DFT results

At the DD-PBE0 on HSE06 geometries level, a Mg_{In}-Zr_{In} pair in bixbyite indium oxide (Ia-3, cubic) (charge +1, spin 1/2, on the In site with 6 O at a mean 2.18 Å and the In site with 6 O at a mean 2.19 Å, about C1 symmetry, nucleus: Mg with 6 O at 2.12 to 2.20 Å, part of the defect, 2.19 Å from the atom with the most spin) (remark: the isotropic part lacks core polarization) shows an isotropic part of the ²⁵Mg hyperfine tensor of 1.98 MHz and an anisotropic ²⁵Mg hyperfine coupling constant b (A∥ = a + 2b) of -0.22 MHz.

At the PBEsol on HSE06 geometries level, a Mg_{Hf}-Nb_{Hf} pair in baddeleyite-type hafnium oxide (charge 0, spin 1/2, about C1 symmetry, nucleus: Mg with 6 O at 2.10 to 2.23 Å, part of the defect, 2.17 Å from the atom with the most spin) (remark: this charge is never the stable one; the isotropic part lacks core polarization) shows an isotropic part of the ²⁵Mg hyperfine tensor of 2.03 MHz and an anisotropic ²⁵Mg hyperfine coupling constant b (A∥ = a + 2b) of -0.18 MHz.

At the PBEsol on HSE06 geometries level, a B_{C}-Mg_{Si} pair in 4H-silicon carbide (4H polytype, charge 0, spin 1/2, on the hexagonal site of Si and the quasi-cubic site of C, about C1 symmetry, nucleus: Mg with 3 C at 2.05 to 2.15 Å and 1 B at 2.29 Å, part of the defect, 2.15 Å from the atom with the most spin) (remark: this charge is never the stable one; the isotropic part lacks core polarization) shows an isotropic part of the ²⁵Mg hyperfine tensor of 4.06 MHz and an anisotropic ²⁵Mg hyperfine coupling constant b (A∥ = a + 2b) of -2.05 MHz.

According to HSE06 hybrid DFT, a Ca_{Ga}-Mg_{Ga} pair in wurtzite gallium nitride (P63mc, hexagonal) (charge 0, spin 1, about C1 symmetry, nucleus: Mg with 4 N at 2.00 to 2.09 Å, part of the defect, 2.09 Å from the atom with the most spin) (remark: the isotropic part lacks core polarization) has an isotropic part of the ²⁵Mg hyperfine tensor of 1.92 MHz and an anisotropic ²⁵Mg hyperfine coupling constant b (A∥ = a + 2b) of -0.24 MHz.

According to PBEsol on HSE06 geometries, Mg on Zn's site next to Sn on Zn's site in wurtzite ZnO (P63mc) (charge +1, spin 1/2, about Cs symmetry, nucleus: Mg with 4 O at 1.94 to 2.02 Å, part of the defect, 3.3 Å from the atom with the most spin) (remark: probably depends on the cell's size; the isotropic part lacks core polarization) has an isotropic part of the ²⁵Mg hyperfine tensor of -2.39 MHz and an anisotropic ²⁵Mg hyperfine coupling constant b (A∥ = a + 2b) of -0.05 MHz.

At the PBEsol on HSE06 geometries level, a N_{O}-H_{i} pair in rock-salt magnesium oxide (charge +1, spin 1/2, about Cs symmetry, nucleus: Mg with 1 H at 1.94 Å, 5 O at 1.96 to 2.14 Å and 1 N at 2.29 Å, 2.29 Å from the atom with the most spin, mean of 2 alike) (remark: the isotropic part lacks core polarization) shows an isotropic part of the ²⁵Mg hyperfine tensor of 1.75 MHz and an anisotropic ²⁵Mg hyperfine coupling constant b (A∥ = a + 2b) of -0.43 MHz.

According to DD-PBE0 on HSE06 geometries, a Mg_{Si}-S_{O} pair in α-quartz silica (P3221, trigonal) (charge -1, spin 1/2, about C1 symmetry, nucleus: Mg with 3 O at 1.83 to 1.89 Å and 1 S at 2.53 Å, part of the defect, 2.53 Å from the atom with the most spin) (remark: the isotropic part lacks core polarization) has an isotropic part of the ²⁵Mg hyperfine tensor of 1.23 MHz and an anisotropic ²⁵Mg hyperfine coupling constant b (A∥ = a + 2b) of -0.12 MHz.

At the PBEsol on HSE06 geometries level, Mg on Ga's site next to a vacancy of P in zinc-blende GaP (F-43m) (charge -1, spin 1/2, about Cs symmetry, nucleus: Mg with 3 P at 2.52 to 2.55 Å, part of the defect, 3.28 Å from the atom with the most spin) (remark: the isotropic part lacks core polarization) shows an isotropic part of the ²⁵Mg hyperfine tensor of -0.19 MHz and an anisotropic ²⁵Mg hyperfine coupling constant b (A∥ = a + 2b) of -0.41 MHz.